Calculated properties

rev-vdW-DF2 gives the band of the Hf-O stretch of OH bonded to Hf (the lower in wavenumber of 2 such; one mode per cell) at the reacting site before the step O-H* + O-Hf(OH)3* → (O)2Hf(OH)2* + H2O (earlier: HfCl4 binds at O-H and loses Cl as HCl, then H2O replaces the grafted group's Cl with OH, releasing HCl (three times)) on amorphous SiO2 with 4.1 OH per nm² (1.5 nm² cell) (remark: one small patch, and a learned potential made the glass) an average interatomic distance in the bonds that stretch of 2.014 angstrom.